DFT results

With GFN1-xTB (tight binding), we obtain for 3R-WSe2 (R3m) (-0.5% biaxial strain in the (0001) plane) (remark: doubtful: it relaxed to a cell whose proportions differ from the given one's by over 8%) an energy relative to the unstrained cell of 0.612 meV/atom and a mean in-plane stress, positive in tension of -1.041 GPa.

With GFN1-xTB (tight binding), we obtain for SiN2 (Pa-3) (+0.5% uniaxial strain along [110]) an energy relative to the unstrained cell of 0.376 meV/atom and a uniaxial stress, positive in tension of 3.126 GPa.

Calculations on the mercury hafnium chloride HgHfCl₆ (R-3) ([0001] axis strained uniaxially by +3%) with r2SCAN+D3(BJ)-ATM yield an energy relative to the unstrained cell of 2.811 meV/atom and a uniaxial stress, positive in tension of 1.198 GPa.

Calculations on TiCu₃ intermetallic (Pmmn) ([010] axis strained uniaxially by -1%) with PET-OMAD-S (machine-learned potential) yield an energy relative to the unstrained cell of 0.486 meV/atom and a uniaxial stress, positive in tension of -1.242 GPa.

Calculations on chalcopyrite InAgTe₂ (biaxially strained by -0.8% in the (100) plane) with GGA-PBEsol yield an energy relative to the unstrained cell of 0.560 meV/atom and a mean in-plane stress, positive in tension of -0.341 GPa.

Calculations on ZrAuAl intermetallic (F-43m) (biaxially strained by -1% in the (001) plane) with GGA-PBEsol yield an energy relative to the unstrained cell of 2.456 meV/atom and a mean in-plane stress, positive in tension of -1.935 GPa.

With GGA-PBEsol, we obtain for InGa2BSb4 (Pm) (+2% biaxial strain in the (001) plane) an energy relative to the unstrained cell of 7.206 meV/atom and a mean in-plane stress, positive in tension of 2.076 GPa.

With optB86b-vdW, we obtain for B3 ZnO (ε = -2.4% along [110], all other strain components zero) an energy relative to the unstrained cell of 4.827 meV/atom and a uniaxial stress, positive in tension of -5.056 GPa.

Calculations on Al₆PAs₂Sb₃ (P3m1) (+1.5% biaxial (0001) strain at constant perpendicular cell length) with r²SCAN yield an energy relative to the unstrained cell of 5.575 meV/atom and a mean in-plane stress, positive in tension of 2.255 GPa.

With r2SCAN+D3(BJ)-ATM+SOC, we obtain for the rubidium gold copper selenide Rb₂AuCuSe₂ (C2/m) ([001] axis strained uniaxially by -2%) an energy relative to the unstrained cell of 2.004 meV/atom and a uniaxial stress, positive in tension of -0.998 GPa.

Calculations on 8H-SiC (P63mc) (-1.5% uniaxial strain along [1-100]) with r²SCAN yield an energy relative to the unstrained cell of 3.647 meV/atom and a uniaxial stress, positive in tension of -7.558 GPa.

Calculations on Mg2STe (P3m1) (+2.25% biaxial strain in the (0001) plane, other dimensions held) with PET-OMAD-S (machine-learned potential) yield an energy relative to the unstrained cell of 8.119 meV/atom and a mean in-plane stress, positive in tension of 2.002 GPa.